With r2SCAN+rVV10, we obtain for an Y2ZrC2(10-14) slab (space group P-3m1, trigonal) an E_vac − EF of 3.48 eV. With DFT (r2SCAN), we obtain for ordered In0.2Al0.8 (space group P-3, trigonal) an atomic volume of 18.2 Å³ per atom.